DFT results

## glassy InGaZnO<sub>4</sub>, In atom (bonded to 5 O; 3.82 Å from the defect) at interstitial H (charge +1; as a hydroxyl; nearest metals In at 2.5 Å, In at 2.7 Å, In at 2.7 Å, Ga at 2.7 Å and Ga at 2.8 Å)
LAK on r2SCAN geometries results
remark: such values missed their lab check, which had only other elements; a learned potential made the glass
quadrupole coupling C_Q of ¹¹⁵In: 244 MHz